MS-PBEl predicts that Fe<sub>2</sub>Ni<sub>3</sub>Al<sub>3</sub> (Amm2, No. 38) (remark: doubtful: it includes the strain energy of another functional's geometry) has an energy of mixing from Fe5Al3 and Ni5Al3 in the Cmmm structure of -42.81 meV/atom.